Calculated properties

TASK predicts that interstitial hydrogen close to the interface of amorphous Al$_{2}$O$_{3}$ with the (001) face of In$_{2}$O$_{3}$ in the bixbyite structure (0.6 Å into the amorphous Al2O3 from interface 2, bonded to 1 O at charge +1, bonded to 2 Al at charge -1) (remark: one site in one model; shallow levels aren't counted) has a thermodynamically stable charge state for all Fermi levels in the gap of bixbyite In$_{2}$O$_{3}$ of 1 e.